Simulation summary

Within PBE0, Na3AlF6 (space group P21/c) is found to have a calculated widest band gap in the vicinity of the Fermi level of 9.955 eV and a calculated energy of the lowest unoccupied state relative to the highest occupied state of 9.955 eV.